| crystal | case | method | remark | result | experiment |
|---|---|---|---|---|---|
| tetragonal TaO2(100)/monoclinic BiO2(100) interface | - | r2SCAN+rVV10 with HSE06 band edges | this method failed a lab check: a barrier's change between two metals on one substrate | n-type Schottky barrier height 1.50 eV; p-type Schottky barrier height 0.81 eV | - |
| nickel substitution for cobalt at the type B interface between CoSi2(111) and Si(111) | incorporated dose: 1.95x10^14 at/cm2 | HSE06 | an idealized interface; the same calculation in r2SCAN failed its lab check | barrier height for electrons (ΦB,n) 0.57 eV; hole barrier height 0.59 eV | - |
| Fd-3m LaNi2(100) on P42/nmc ZrO2(001) | - | r2SCAN+rVV10 with HSE06 band edges | this method failed a lab check: a barrier's change between two metals on one substrate | n-type Schottky barrier height 0.97 eV; p-type Schottky barrier height 4.72 eV | - |
| fcc Pd(100)/c-BN(110) interface | - | r2SCAN+rVV10 with HSE06 band edges | this method failed a lab check: a barrier's change between two metals on one substrate | n-type Schottky barrier height 3.19 eV; p-type Schottky barrier height 2.60 eV | - |
| ScGa2 on an AlGaN2(0001) substrate | - | r2SCAN with HSE06 band edges | this method failed its lab check | n-type Schottky barrier height 1.71 eV; p-type Schottky barrier height 2.47 eV | - |
| ML SnS in contact with Ag(100) | - | r2SCAN+rVV10 with HSE06 band edges | this method failed a lab check: a barrier's change between two contacts, against spectra | n-type Schottky barrier height 0.721 eV; p-type Schottky barrier height 1.416 eV | - |
| Au on 3C-SiC(001) | - | r2SCAN with HSE06 band edges | this method failed its lab check | n-type Schottky barrier height 0.19 eV; p-type Schottky barrier height 2.03 eV | Au on SiC (3C): Schottky barrier for electrons = 1.15 eV (film, (100) face, unintentionally doped n-type, capacitance-voltage), Schottky barrier for holes = 1.12 eV (300 K, p-type, I-V) |
| Ni on an α-Ga2O3(0001) substrate | - | r2SCAN with HSE06 band edges | this method failed its lab check | n-type Schottky barrier height 1.41 eV; p-type Schottky barrier height 3.21 eV | Ni on Ga2O3 (β): Schottky barrier for electrons = 1.3 eV (Si-doped layer, ideality factor 1.07, J-V) |
| δ-NbN(100)/zinc-blende AlSb(100) interface | - | r2SCAN+rVV10 with HSE06 band edges | this method failed a lab check: a barrier's change between two metals on one substrate | n-type Schottky barrier height 1.07 eV; p-type Schottky barrier height 0.48 eV | - |
| HfGa2 on a BeTe(110) substrate | - | r2SCAN with HSE06 band edges | this method failed its lab check | n-type Schottky barrier height 1.78 eV; p-type Schottky barrier height 0.63 eV | - |
| copper interstitial at the interface between CoSi2(001) and Si(001), sevenfold structure | incorporated dose: 1.69x10^14 at/cm2 | r2SCAN | another sort of site lies lower; a lone dopant may differ; an idealized interface; this method failed its lab check | barrier height for electrons (ΦB,n) 0.49 eV; hole barrier height 0.28 eV | - |
| ErSi on a Si(001) substrate, with segregated Ti | - | r2SCAN with HSE06 band edges | this method failed its lab check; 4f levels left out | n-type Schottky barrier height 0.38 eV; p-type Schottky barrier height 0.74 eV | - |
| FeCo2Si on a 4H-SiC(0001) substrate | - | r2SCAN with HSE06 band edges | this method failed its lab check | n-type Schottky barrier height 1.07 eV; p-type Schottky barrier height 2.06 eV | - |
| Si0.6Mg0.4O1.16N0.29–ML MoS2 interface | - | r2SCAN with hybrid band edges | a learned potential made the glass; this method failed its lab check | Ec(Si0.6Mg0.4O1.16N0.29) - Ec(MoS2) 2.401 eV; Ev(MoS2) - Ev(Si0.6Mg0.4O1.16N0.29) 1.954 eV | - |
| bcc Mo(110)/cubic Si(110) interface | - | r2SCAN+rVV10 with HSE06 band edges | this method failed a lab check: a barrier's change between two metals on one substrate | n-type Schottky barrier height 0.43 eV; p-type Schottky barrier height 0.69 eV | Mo on Si: Schottky barrier for electrons = 0.68 eV (single crystal, (111) face, n-type, I-V), Schottky barrier for holes = 0.42 eV (p-type diffused guard ring, heavily doped) |
| YF3(111) (β-YF3 type)–Sn(100) interface | - | r2SCAN+rVV10 with HSE06 band edges | - | n-type Schottky barrier height 4.25 eV | - |